DFT results

Co7Ag (Fmm2) (+1% biaxial strain in the (001) plane) was studied in PBEsol+DMFT, where its max. long-lived d moment (PM state) equals 0.935 μ_B, its instantaneous d-shell moment (maximum over sites) equals 1.653 μ_B and its m*/m_band equals 2.522.

Al3NiS6 (R-3) was studied in PBEsol+DMFT, where its max. long-lived d moment (PM state) equals 0.589 μ_B, its instantaneous d-shell moment (maximum over sites) equals 1.205 μ_B and its m*/m_band equals 1.672.

Within PBEsol+DMFT, V2ReS6 (Cm) (+1.5% uniaxial strain along [010], other dimensions held) is found to have a max. long-lived d moment (PM state) of 0.193 μ_B, an instantaneous d-shell moment (maximum over sites) of 1.790 μ_B and a m*/m_band of 1.162.

Ca2MnI6 (P-31m) (at 0.5 GPa) was studied in PBEsol+DMFT, where its max. long-lived d moment (PM state) equals 4.869 μ_B and its instantaneous d-shell moment (maximum over sites) equals 4.882 μ_B.

Within PBEsol+DMFT, cubic BaFeO3 (Pm-3m) (+1.2% uniaxial strain along [111]) is found to have a max. long-lived d moment (PM state) of 3.821 μ_B and an instantaneous d-shell moment (maximum over sites) of 3.975 μ_B.

Within PBEsol+DMFT, RuIrO4 (Pmn21) (+2.4% biaxial strain in the (001) plane) is found to have a max. long-lived d moment (PM state) of 0.389 μ_B, an instantaneous d-shell moment (maximum over sites) of 1.531 μ_B and a m*/m_band of 1.232.

La3Ru2Al3 (C2/m) was studied in PBEsol+DMFT, where its max. long-lived d moment (PM state) equals 0.074 μ_B, its instantaneous d-shell moment (maximum over sites) equals 1.464 μ_B and its m*/m_band equals 1.059.

WFe3Si2 (P4/mmm) was studied in PBEsol+DMFT, where its max. long-lived d moment (PM state) equals 0.159 μ_B, its instantaneous d-shell moment (maximum over sites) equals 1.647 μ_B and its m*/m_band equals 1.258.

CuSiF6 (P-31c) was studied in PBEsol+DMFT, where its max. long-lived d moment (PM state) equals 0.964 μ_B and its instantaneous d-shell moment (maximum over sites) equals 0.982 μ_B.

Co5AlCu (I4mm) (+0.8% biaxial strain in the (001) plane) was studied in PBEsol+DMFT, where its max. long-lived d moment (PM state) equals 0.961 μ_B, its instantaneous d-shell moment (maximum over sites) equals 1.652 μ_B and its m*/m_band equals 2.404.

TiZnSn (P6_3/mmc) (on the lattice of TiZnAl) was studied in PBEsol+DMFT, where its max. long-lived d moment (PM state) equals 0.434 μ_B, its instantaneous d-shell moment (maximum over sites) equals 1.762 μ_B and its m*/m_band equals 1.349.

Within PBEsol+DMFT, Ru4LiGaGe2 (P4/mmm) is found to have a max. long-lived d moment (PM state) of 0.146 μ_B, an instantaneous d-shell moment (maximum over sites) of 1.460 μ_B and a m*/m_band of 1.229.